DFT results

Task: estimate the HSE06 hybrid DFT result for Ba(Pb) in orthorhombic PbZrO3 (Wyckoff position 4h, coordinated by 8 O at 2.73 Å on average) (remark: this charge state isn't settled).
Answer: distance from the Ba atom to its nearest neighbour, O (charge +2) 2.56 Å, displacement of the Ba atom from the lattice site (charge +2) 0.44 Å, distance from the Ba atom to its nearest neighbour, O (charge 0) 2.65 Å and displacement of the Ba atom from the lattice site (charge 0) 0.30 Å